{"formula": "Mg4STe3", "sg": "Amm2", "xc": "DFT-PBEsol", "calculated electronic band gap [eV]": 1.57}
{"formula": "ordered Hg0.5Zn0.5Se0.75Te0.25", "sg": "No. 5", "xc": "PBE0", "calculated electronic band gap [eV]": 1.48}
{"formula": "ordered Mg0.5Zn0.5In2O4", "sg": "No. 216", "case": "-2.25% axial strain along [111] at fixed cross-section", "xc": "DFT-HSE06", "calculated electronic band gap [eV]": 3.32}
{"formula": "Rb2CaZnF6", "sg": "Fm-3m", "xc": "DFT-HSE06", "calculated electronic band gap [eV]": 7.93}
{"formula": "Lu4O4S3", "sg": "No. 38", "xc": "RS-DDH", "calculated electronic band gap [eV]": 3.10}
{"formula": "BaNbO7SrTa", "sg": "No. 1", "xc": "DSH+SOC", "calculated electronic band gap [eV]": 7.64}
{"formula": "Ru2Al3", "sg": "I4/mmm", "case": "-1% uniaxial strain along [100]", "xc": "DFT-HSE06", "calculated electronic band gap [eV]": 0.00}
{"formula": "FeCuS", "sg": "P4/nmm", "xc": "PBEsol+SOC", "calculated electronic band gap [eV]": 0.00}
{"formula": "ZrRhAs", "sg": "F-43m", "xc": "DFT-HSE06", "calculated electronic band gap [eV]": 1.74}
{"formula": "delafossite CuO2Y", "sg": "No. 166", "case": "biaxially strained by +2.4% in the (0001) plane", "xc": "GLLB-SC", "calculated electronic band gap [eV]": 4.97, "observed": "unstrained CuO2Y (phase not stated): optical gap = 3.5 eV"}
{"formula": "AsPdSb", "sg": "No. 31", "case": "biaxially strained by +1.6% in the (001) plane", "xc": "r2SCAN-L", "calculated electronic band gap [eV]": 0.00}
{"formula": "AsBiGa2", "sg": "No. 160", "case": "with the lattice vectors of Ga2AsSb", "xc": "HSE12", "calculated electronic band gap [eV]": 0.00}
{"formula": "Mg3HgS4", "sg": "P-43m", "case": "+3% biaxial strain in the (110) plane", "xc": "DFT-HSE06", "calculated electronic band gap [eV]": 2.67}
{"formula": "V4WRu intermetallic", "sg": "No. 65", "case": "biaxially strained by -2% in the (001) plane", "xc": "AM05", "calculated electronic band gap [eV]": 0.00}
{"formula": "W2TiC3", "sg": "Cm", "xc": "DFT-r2SCAN", "calculated electronic band gap [eV]": 0.00}
{"formula": "BrI5IrLiRb2", "sg": "No. 8", "xc": "GW (G0W0@PBE)", "calculated electronic band gap [eV]": 2.89}
{"formula": "Nb2PtSi2 (niobium platinum silicide)", "sg": "No. 71", "case": "with the lattice vectors of Nb2NiSi2", "xc": "HISS", "calculated electronic band gap [eV]": 0.00}
{"formula": "Ga2O8SbTa", "sg": "No. 65", "xc": "DFT (LDA)", "calculated electronic band gap [eV]": 1.56}
{"formula": "LiNbO3-type ZnSnO3", "sg": "R3c", "case": "+4.5% uniaxial strain along [1-100], other dimensions held", "xc": "DFT (LDA)", "calculated electronic band gap [eV]": 1.04, "observed": "unstrained ZnSnO3 (R3c): band gap = 3.4 eV"}
{"formula": "Zr3GeO8", "sg": "C2/m", "xc": "DFT-HSE06", "calculated electronic band gap [eV]": 3.89}
{"formula": "Pb2O3 (lead oxide)", "sg": "No. 14", "case": "+3% axial strain along [100] at fixed cross-section", "xc": "DFT-HSE06", "calculated electronic band gap [eV]": 1.93}
{"formula": "SrCuSi3 (strontium copper silicide)", "sg": "No. 107", "xc": "DFT-HSE06", "calculated electronic band gap [eV]": 0.00}
{"formula": "scheelite-type BaO4W", "case": "biaxially strained by +2% in the (001) plane", "xc": "DFT-HSE06", "calculated electronic band gap [eV]": 6.31}
{"formula": "YCuS2", "sg": "R-3m", "xc": "DFT-HSE06", "calculated electronic band gap [eV]": 3.02}
{"formula": "Co2AgAl2 intermetallic", "sg": "No. 8", "xc": "optB86b-vdW", "calculated electronic band gap [eV]": 0.00}
{"formula": "CuInBi", "sg": "P63mc", "xc": "HISS", "calculated electronic band gap [eV]": 0.00}
{"formula": "CdGaSe2Te2Tl", "sg": "No. 5", "xc": "r2SCAN50+SOC", "calculated electronic band gap [eV]": 3.05}
{"formula": "Ag2GeHgS4", "sg": "No. 121", "case": "biaxially strained by -1% in the (001) plane", "xc": "mBEEF", "calculated electronic band gap [eV]": 0.74}
{"formula": "HfPtS2Se2", "sg": "No. 12", "xc": "DFT-HSE06", "calculated electronic band gap [eV]": 0.74}
{"formula": "Ca3Au2 intermetallic", "sg": "No. 164", "xc": "DFT-r2SCAN", "calculated electronic band gap [eV]": 0.00}
{"formula": "AlGa4N3PSb", "sg": "No. 8", "xc": "DFT-HSE06", "calculated electronic band gap [eV]": 0.00}
{"formula": "Ir2Pt intermetallic", "sg": "No. 71", "xc": "SG4", "calculated electronic band gap [eV]": 0.00}